First-principles data

| Formula | System | Method | Remark | Result |
|---|---|---|---|---|
| Ge(111) surface covered with adsorbed chlorine | reaction SiH4(g) + Cl* → SiH3* + HCl(g) (exchange with a surface group; the two bonds swap partners) at a surface Ge atom, surface cell area 1.25 nm² | HSE06-D3(BJ)//r²SCAN+rVV10 | not checked against measurements | adsorption energy of the reactant before it reacts (negative values mean binding) -0.18 eV; E(separated products) − E(separated reactants) 0.01 eV; energy of the adsorbed products relative to the separated reactants, before desorption -0.18 eV; product desorption energy 0.19 eV |
| Al/Ta co-substituted rutile TiO2 (1 Al and 1 Ta per 8 f.u., each replacing one Ti) | (110) film, biaxial strain ε = 0%, minimum-energy configuration among those sampled, Cm space group | GGA-PBEsol | not checked against measurements; for one orientation of the dopants | minimum Γ-point optical phonon wavenumber (24-atom cell, without LO/TO splitting) 52 cm⁻¹; highest zone-centre optical phonon frequency in the 24-atom cell without LO-TO splitting 837 cm⁻¹ |
| AgCl(100) | reaction Ag(acac)* → Ag vacancy + Ag(acac)(g) at a top Ag atom (originally bonded to 4 Cl), 1.81 nm² cell | RPBE//r²SCAN+rVV10 | not checked against measurements; the whole slab distorted, so it may not be the real surface | desorption energy of the etching product 0.23 eV |
| a-In-Ga-O (cation ratio In:Ga = 1:1) | O atom (neighbours In at 2.14 Å (which has 6 O), In at 2.16 Å (4 O), In at 2.21 Å (5 O); 2.85 Å from the defect) at an O vacancy (charge +1; the missing O was bonded to 2 In and 1 Ga; nearest metals In at 2.1 Å, In at 2.3 Å, Ga at 3.3 Å, In at 3.4 Å and In at 3.6 Å) | r²SCAN | a learned potential made the glass; it may ionize in a larger cell; this form is never the stable one in HSE06 | s-orbital spin population in the atom's PAW sphere 0.007 electrons; α minus β p-electron population in the atom's PAW sphere 0.048 electrons |
| the gas-phase dissociative ionization e⁻ + CF3CH=CHF → CF3CCHF + H⁺ + 2 e⁻ | parent molecule: (E)-1,3,3,3-tetrafluoropropene | PBE0-D3(BJ)//ωB97X-D3(BJ) | - | thermodynamic threshold energy at 0 K 18.46 eV |
| the aqueous cleavage of the In-O bond of InF2(H2O)-OIn(OH)2(H2O) (a cluster model of In2O3) by F⁻ | 3 further explicit waters, etchant at 1 mol/L, a path on which the metal first binds the new group | ωB97M-V/SMD//B3LYP-D4 | this method missed its lab check; includes the metal's uptake of water; the metal may hold too few waters; forms with a further bridge, which can be much lower, were left out | relative Gibbs energy of the pre-reactive complex (25 °C, separated reactants as zero) -50.7 kJ mol⁻¹; G(TS1) − G(separated reactants) for In–F formation at 25 °C -23.1 kJ mol⁻¹; Gibbs free energy of the intermediate (bond intact, new non-water ligand on the metal) relative to the separated reactants at 25 °C -75.7 kJ mol⁻¹; G_rel(TS2) at 25 °C (In–O bond rupture, isolated reactants = 0) -22.5 kJ mol⁻¹; relative free energy of the product complex (PC) at 25 °C, with the sum of the isolated reactants set to zero -24.2 kJ mol⁻¹ |
| a-SiC:H (42 at.% H, Si40C44H60) | reaction Si-Si + H2O → Si-OH + H-Si of one molecule with one Si-Si bond, at one 2.41 Å bond picked as typical, with the attacked Si bonded to 3 C and 1 Si, and the leaving Si to 3 C and 1 Si at angles of 100°, 104° and 118° to the bond, with the molecule beside it, before it reacts | r²SCAN+rVV10 | the glass is a bond-switching model | Bader charge on the attacked Si atom 2.09 e; Bader charge on the leaving Si atom 2.03 e; atoms-in-molecules (AIM) net charge of the molecule's oxygen -1.27 e; Bader charge on the transferred H atom 0.62 e |
| bare W(110) | HfCl4 adsorbed on a full inhibitor layer of ethanethiol (bound by EtSH → C2H5S* + ½ H2; 6.1 per nm²), less one molecule per cell,, 1.48 nm² cell | r²SCAN+rVV10 | not checked against measurements; it binds more strongly between the inhibitors | molecular adsorption energy (negative if bound) -0.54 eV |